Simulation summary

- tetragonal RhCuAl4 (space group I422), ε_[001] = -1%, uniaxial: DFT-PBE (remark: doubtful: the k-mesh, or the interpolation on it, may be too coarse) density of states N(E) averaged over approximately EF ± 0.2 eV 0.364 states/eV per atom
- rhombohedral Ga3ScO6 (space group R-3): DFT-PBE (remark: doubtful: it includes the strain energy of another functional's geometry) relative energy vs. the R3 ordering with 50% heteroatomic pairs -4.831 meV per atom